Calculated properties

Within GGA-PBEsol, Li$_2$ZnGeSe$_4$ in I$\bar{4}$2m is found to have a formation energy of -0.74 eV per atom.
Within OFR2, ZrSn$_2$Se$_6$ in C2/m (remark: doubtful: it includes the strain energy of another functional's geometry) is found to have a formation energy of -0.71 eV per atom.
Within PET-OMAD-S (machine-learned potential), Mo$_2$RhCu in Pmmm is found to have a formation energy of 0.02 eV per atom.
Within HSE, HgMg$_3$Se$_3$Te in P3m1 is found to have a formation energy of -1.08 eV per atom.
CoCu$_2$ in P$\bar{6}$2m was studied in r²SCAN, where its formation energy equals 0.25 eV per atom.
Within PET-OMat-S+D3(BJ) (machine-learned potential), Cs$_2$AgSb in Cmcm is found to have a formation energy of -0.36 eV per atom.
Within r²SCAN, Pb$_5$SSe$_2$Te$_2$ in R3m is found to have a formation energy of -0.60 eV per atom.
ZnScGaSe2STe in P1 was studied in MS1, where its formation energy equals -0.88 eV per atom.